Computed values

## fluorinated bixbyite Y2O3(111), with 3.1 F per nm², reaction YH2* + F* + H2(g) → YH3* + HF(g) at a top Y atom (originally bonded to 3 O and 3 F), 1.94 nm² cell
rev-vdW-DF2//r2SCAN+rVV10 results
remark: not checked against measurements
reaction energy of ligand uptake: 2.37 eV